## Ba1 Ga1 La1 O4 in I4mm, No. 107, [001] axis strained uniaxially by +1.5%
MACE-MPA-0+D3(BJ) (machine-learned potential) results
strain energy per atom: 1.177 meV atom⁻¹
uniaxial stress (tension positive): 1.400 GPa

## Fe2Co3Mn3 in R-3m
DFT-PBEsol results
density of states within about 0.2 eV of the Fermi energy: 1.434 states/eV per atom
spin polarization near the Fermi level: 26.46 %
max. atomic spin moment ms: 2.392 μ_B